First-principles data

Formula  Symmetry  Theory  E$_{f}$ [eV atom⁻¹]  lab value
KGeNbO5  P21/c  r2SCAN  -2.40  -
HgF2  P42/mnm  r2SCAN  -1.57  HgF2 (Fm-3m): formation enthalpy -400 kJ/mol (298 K)
BePt2O5  Cmcm  HSE06  -0.95  -
PbTh$_{2}$O$_{2}$  P$\bar{3}$m1  r2SCAN  -2.54  -
MgCdZn$_{2}$Te$_{4}$  Cm  r2SCAN+rVV10  -0.63  -
Ni2Ge3O8  R-3m  r2SCAN+U  -1.64  -
Au$_{3}$Si$_{4}$P$_{4}$H  P6$_{3}$mc  r2SCAN  -0.18  -
FeNiSi$_{4}$  P4/mmm  r2SCAN  -0.29  -
Y$_{2}$Sc$_{2}$Zr$_{2}$BeB$_{11}$  P$\bar{6}$m2  r2SCAN  -0.76  -
CuNbO$_{3}$  R3c  r2SCAN+U  -2.22  -
CaWO$_{4}$  Cmcm  r2SCAN0  -2.73  CaWO4 (scheelite, I41/a): formation enthalpy -1645.2 kJ/mol (298.15 K)
ε-TaN  P$\bar{6}$2m  r2SCAN  -1.36  TaN (hexagonal): formation enthalpy -251 kJ/mol (298 K)